DFT results

| Compound | Space group | System | Theory | Remark | Surface energy [J/m^2] |
|---|---|---|---|---|---|
| Pt5Si2 | #15 | (100) surface | DFT (r2SCAN) | - | 1.57 |
| ordered Hf0.5Zr0.5Ru | #225 | (331) surface | DFT (r2SCAN) | - | 2.58 |
| BaAgIn4 | Cmcm | (112) surface | DFT (r2SCAN) | - | 0.56 |
| V2Cu | #71 | (010) surface | DFT (r2SCAN) | - | 2.25 |
| Ti2CuIn | #123 | (110) surface | r2SCAN+rVV10 | - | 1.69 |
| BeB2C2 | #59 | (010) surface | r2SCAN+rVV10 | - | 1.24 |
| BaPd3Ag2 | Cmmm | (130) surface | DFT (r2SCAN) | - | 1.09 |
| Y3Fe2Ru4 | #2 | (011) surface | r2SCAN+rVV10 | - | 2.18 |
| CuGa | #62 | (100) surface | RPBE | - | 0.56 |
| MnV2O5 | #63 | (100) surface | r2SCAN+U | - | 0.96 |
| ilmenite-type CuVO3 | R-3 | (10-11) surface | DFT (r2SCAN) | - | 0.78 |
| Gd6WO12 | #148 | (0001) surface | DFT (r2SCAN) | - | 0.84 |
| MnFe8 | #139 | (631) surface | DFT (r2SCAN) | - | 2.53 |
| Mo6Fe3NiN2 | #4 | (101) surface | DFT (r2SCAN) | - | 2.69 |
| HfMoAl6 | #123 | (113) surface | DFT (r2SCAN) | - | 1.75 |
| LaP3O9 | C2221 | (130) surface | r2SCAN+rVV10 | perhaps lowered by a distortion | 0.75 |
| MAX-phase Ti2GaN | - | (20-21) surface | r2SCAN+rVV10 | - | 2.16 |
| Ag2HgSnTe2Se2 | P1 | (100) surface | r2SCAN+rVV10 | - | 0.36 |
| Sr3Mg2In9 | Immm | (121) surface | DFT (r2SCAN) | - | 0.67 |
| Mn2Pd3 | #65 | (110) surface | DFT (r2SCAN) | - | 1.80 |
| δ-AuSn | - | (11-23) surface | DFT (r2SCAN) | - | 0.67 |
| D019 Fe3Ge | P63/mmc | (0001) surface | DFT (r2SCAN) | - | 1.64 |
| Na6GaAs3 | #14 | (102) surface | r2SCAN+rVV10 | - | 0.43 |
| ThSi2-type YSi2 | I41/amd | (105) surface | r2SCAN+rVV10 | - | 0.73 |